single Co adatom on the Cu_0.75Al_0.25 top layer of Cu(100) by DFT-PBEsol (remark: the same calculation in r2SCAN+rVV10 missed its lab check on metal adatoms; the added element's arrangement is assumed) → Eb of the adatom relative to the free atom (negative = bound) -3.874 eV
a single Pt adatom on bare TiN(111), ending in Ti by rev-vdW-DF2 (remark: the same calculation in r2SCAN+rVV10 missed its lab check on metal adatoms) → Eb of the adatom relative to the free atom (negative = bound) -7.113 eV
Pd adatom on W(110) by DFT-PBEsol (remark: the same calculation in r2SCAN+rVV10 missed its lab check on metal adatoms) → Eb of the adatom relative to the free atom (negative = bound) -5.079 eV
a single Rh adatom on Mo(110), with half a layer of O in threefold hollows (2×1) by r2SCAN+rVV10 (remark: this method missed its lab check on metal adatoms; the adatom is metastable, as it's lower once it enters or rearranges the surface) → Eb of the adatom relative to the free atom (negative = bound) -4.766 eV